Computed values

Calculations on a BaTiO₃-based perovskite alloy with 2 Ca on the Ba sublattice and 2 Hf on the Ti sublattice per 8 formula units (one quasi-random cell, stress-free) with HSE06 on r²SCAN+rVV10 geometries (remark: not checked against measurements) yield an E_form from 0.75 perovskite-type BaTiO₃ and 0.25 perovskite-type CaHfO₃ of 85.3 meV per formula unit.